{"formula": "BaAuScSe3", "sg": "P21/m", "xc": "r2SCAN+rVV10", "elastic constant (C44) [GPa]": 27.7, "elastic constant (C55) [GPa]": 20.7, "elastic constant (C66) [GPa]": 42.2, "elastic constant (C15) [GPa]": -7.8, "elastic constant (C25) [GPa]": 1.3, "elastic constant (C35) [GPa]": 4.8}
{"formula": "orthorhombic Cu2MgO4", "sg": "Cmcm", "xc": "r2SCAN meta-GGA", "elastic constant (C11) [GPa]": 350, "elastic constant (C12) [GPa]": 109, "elastic constant (C13) [GPa]": 90.5, "elastic constant (C22) [GPa]": 327, "elastic constant (C23) [GPa]": 138, "elastic constant (C33) [GPa]": 324}
{"formula": "orthorhombic TaIrSi", "sg": "Pnma", "xc": "r2SCAN meta-GGA", "elastic constant (C44) [GPa]": 149, "elastic constant (C55) [GPa]": 152, "elastic constant (C66) [GPa]": 159}
{"formula": "cubic Cs4NaHg3F12", "sg": "Im-3m", "xc": "r2SCAN meta-GGA", "elastic constant (C11) [GPa]": 71.2, "elastic constant (C12) [GPa]": 32.7, "elastic constant (C44) [GPa]": 16.5}
{"formula": "orthorhombic Nb4Mo3Ru", "sg": "Pmmm", "xc": "r2SCAN meta-GGA", "elastic constant (C11) [GPa]": 413, "elastic constant (C12) [GPa]": 143, "elastic constant (C13) [GPa]": 138, "elastic constant (C22) [GPa]": 353, "elastic constant (C23) [GPa]": 199, "elastic constant (C33) [GPa]": 352}
{"formula": "Li2Sn(OH)6·2H2O", "sg": "P21/c", "xc": "r2SCAN meta-GGA", "elastic constant (C44) [GPa]": 21.2, "elastic constant (C55) [GPa]": 18.0, "elastic constant (C66) [GPa]": 18.8, "elastic constant (C15) [GPa]": 7.9, "elastic constant (C25) [GPa]": 2.2, "elastic constant (C35) [GPa]": 7.4}
{"formula": "tetragonal BaCuTe2", "sg": "P4/nmm", "xc": "r2SCAN+rVV10", "elastic constant (C11) [GPa]": 61.8, "elastic constant (C12) [GPa]": 47.8, "elastic constant (C13) [GPa]": 20.5, "elastic constant (C33) [GPa]": 70.9, "elastic constant (C44) [GPa]": 14.2, "elastic constant (C66) [GPa]": 24.5}
{"formula": "tetragonal Hf2Rh4Pd2B", "sg": "I4/mmm", "xc": "r2SCAN meta-GGA", "elastic constant (C11) [GPa]": 374, "elastic constant (C12) [GPa]": 130, "elastic constant (C13) [GPa]": 178, "elastic constant (C33) [GPa]": 331, "elastic constant (C44) [GPa]": 94.6, "elastic constant (C66) [GPa]": 76.0}
{"formula": "monoclinic Y4PtSe2S", "sg": "P2/m", "xc": "r2SCAN meta-GGA", "elastic constant (C44) [GPa]": 54.0, "elastic constant (C55) [GPa]": 45.0, "elastic constant (C66) [GPa]": 43.1, "elastic constant (C15) [GPa]": -12.4, "elastic constant (C25) [GPa]": 19.7, "elastic constant (C35) [GPa]": -0.3}
{"formula": "monoclinic CaV2TeO8", "sg": "C2/m", "xc": "r2SCAN meta-GGA", "elastic constant (C44) [GPa]": 47.5, "elastic constant (C55) [GPa]": 36.4, "elastic constant (C66) [GPa]": 21.2, "elastic constant (C15) [GPa]": 13.4, "elastic constant (C25) [GPa]": 7.4, "elastic constant (C35) [GPa]": 4.0}
{"formula": "triclinic SmB6O8[B(OH)3](OH)5", "sg": "P-1", "xc": "r2SCAN+rVV10", "elastic constant (C24) [GPa]": 0.3, "elastic constant (C25) [GPa]": -0.9, "elastic constant (C26) [GPa]": 6.7, "elastic constant (C34) [GPa]": 8.8, "elastic constant (C35) [GPa]": -11.8, "elastic constant (C36) [GPa]": -5.8}
{"formula": "cubic SrRhP", "sg": "P213", "xc": "r2SCAN meta-GGA", "elastic constant (C11) [GPa]": 117, "elastic constant (C12) [GPa]": 84.4, "elastic constant (C44) [GPa]": 41.7}
{"formula": "monoclinic Ba4LaRu3O12", "sg": "C2/m", "xc": "r2SCAN meta-GGA", "elastic constant (C11) [GPa]": 169, "elastic constant (C12) [GPa]": 67.0, "elastic constant (C13) [GPa]": 84.5, "elastic constant (C22) [GPa]": 173, "elastic constant (C23) [GPa]": 82.9, "elastic constant (C33) [GPa]": 173}
{"formula": "orthorhombic CoAl2TeO8", "sg": "Cmmm", "xc": "r2SCAN+U", "elastic constant (C11) [GPa]": 617, "elastic constant (C12) [GPa]": 36.1, "elastic constant (C13) [GPa]": 111, "elastic constant (C22) [GPa]": 353, "elastic constant (C23) [GPa]": 155, "elastic constant (C33) [GPa]": 525}
{"formula": "hexagonal CaPd3Zn2", "sg": "P6/mmm", "xc": "r2SCAN meta-GGA", "elastic constant (C11) [GPa]": 164, "elastic constant (C12) [GPa]": 66.9, "elastic constant (C13) [GPa]": 82.1, "elastic constant (C33) [GPa]": 213, "elastic constant (C44) [GPa]": 50.0}
{"formula": "orthorhombic Sr4NiTaO8", "sg": "Cmmm", "xc": "r2SCAN+U", "elastic constant (C11) [GPa]": 227, "elastic constant (C12) [GPa]": 75.1, "elastic constant (C13) [GPa]": 81.9, "elastic constant (C22) [GPa]": 251, "elastic constant (C23) [GPa]": 68.5, "elastic constant (C33) [GPa]": 227}
{"formula": "triclinic C11H8Cl2N2OS", "sg": "P-1", "xc": "r2SCAN+rVV10", "elastic constant (C11) [GPa]": 18.7, "elastic constant (C12) [GPa]": 6.2, "elastic constant (C13) [GPa]": 10.3, "elastic constant (C22) [GPa]": 26.8, "elastic constant (C23) [GPa]": 12.4, "elastic constant (C33) [GPa]": 16.6}
{"formula": "cubic Pd2CuGa", "sg": "Fm-3m", "xc": "r2SCAN meta-GGA", "remark": "elastically unstable", "elastic constant (C11) [GPa]": 153, "elastic constant (C12) [GPa]": 185, "elastic constant (C44) [GPa]": 85.7}
{"formula": "FeOTe", "sg": "Pmma", "xc": "r2SCAN+rVV10", "elastic constant (C11) [GPa]": 188, "elastic constant (C12) [GPa]": 18.8, "elastic constant (C13) [GPa]": 177, "elastic constant (C22) [GPa]": 127, "elastic constant (C23) [GPa]": 30.2, "elastic constant (C33) [GPa]": 281}
{"formula": "monoclinic CoCr2Se3S", "sg": "Cm", "xc": "r2SCAN meta-GGA", "elastic constant (C44) [GPa]": 61.4, "elastic constant (C55) [GPa]": 48.6, "elastic constant (C66) [GPa]": 29.9, "elastic constant (C15) [GPa]": -5.1, "elastic constant (C25) [GPa]": 12.9, "elastic constant (C35) [GPa]": 3.7}
{"formula": "Zr3MnIr2", "sg": "P4/mmm", "xc": "r2SCAN meta-GGA", "elastic constant (C11) [GPa]": 177, "elastic constant (C12) [GPa]": 144, "elastic constant (C13) [GPa]": 117, "elastic constant (C33) [GPa]": 200, "elastic constant (C44) [GPa]": 58.6, "elastic constant (C66) [GPa]": 59.6}
{"formula": "orthorhombic Ca2HfS4", "sg": "Pbam", "xc": "r2SCAN meta-GGA", "elastic constant (C44) [GPa]": 41.8, "elastic constant (C55) [GPa]": 35.9, "elastic constant (C66) [GPa]": 35.7}
{"formula": "AgRhSe4", "sg": "P2/m", "xc": "r2SCAN meta-GGA", "elastic constant (C11) [GPa]": 74.8, "elastic constant (C12) [GPa]": 38.7, "elastic constant (C13) [GPa]": 14.0, "elastic constant (C22) [GPa]": 133, "elastic constant (C23) [GPa]": 32.6, "elastic constant (C33) [GPa]": 78.8}
{"formula": "monoclinic Sc6CO2N2", "sg": "C2/m", "xc": "r2SCAN meta-GGA", "elastic constant (C44) [GPa]": 107, "elastic constant (C55) [GPa]": 107, "elastic constant (C66) [GPa]": 126, "elastic constant (C15) [GPa]": 13.2, "elastic constant (C25) [GPa]": -9.8, "elastic constant (C35) [GPa]": 0.4}
{"formula": "rhombohedral Na2Hg(CO3)2", "sg": "R-3", "xc": "r2SCAN meta-GGA", "elastic constant (C15) [GPa]": -1.7}
{"formula": "ZrAgZn11", "sg": "C2/m", "xc": "r2SCAN meta-GGA", "elastic constant (C46) [GPa]": 1.0}
{"formula": "orthorhombic BiSbS3", "sg": "Pnma", "xc": "r2SCAN+rVV10", "elastic constant (C44) [GPa]": 34.7, "elastic constant (C55) [GPa]": 19.2, "elastic constant (C66) [GPa]": 8.7}
{"formula": "tetragonal Ba2Au4AlGe3", "sg": "P-4m2", "xc": "r2SCAN meta-GGA", "elastic constant (C11) [GPa]": 124, "elastic constant (C12) [GPa]": 36.3, "elastic constant (C13) [GPa]": 58.5, "elastic constant (C33) [GPa]": 103, "elastic constant (C44) [GPa]": 43.0, "elastic constant (C66) [GPa]": 23.7}
{"formula": "tetragonal PtGaTaO6", "sg": "P42nm", "xc": "r2SCAN meta-GGA", "elastic constant (C11) [GPa]": 297, "elastic constant (C12) [GPa]": 226, "elastic constant (C13) [GPa]": 173, "elastic constant (C33) [GPa]": 466, "elastic constant (C44) [GPa]": 106, "elastic constant (C66) [GPa]": 213}
{"formula": "monoclinic K3FeSe3", "sg": "P21/c", "xc": "r2SCAN+rVV10", "elastic constant (C44) [GPa]": 8.5, "elastic constant (C55) [GPa]": 10.5, "elastic constant (C66) [GPa]": 8.2, "elastic constant (C15) [GPa]": 4.2, "elastic constant (C25) [GPa]": -0.5, "elastic constant (C35) [GPa]": 3.4}
{"formula": "Y2PdGa2", "sg": "C2/m", "xc": "r2SCAN meta-GGA", "elastic constant (C46) [GPa]": 8.8}
{"formula": "HfZrFeCo", "sg": "F-43m", "xc": "r2SCAN meta-GGA", "elastic constant (C11) [GPa]": 269, "elastic constant (C12) [GPa]": 83.1, "elastic constant (C44) [GPa]": 63.0}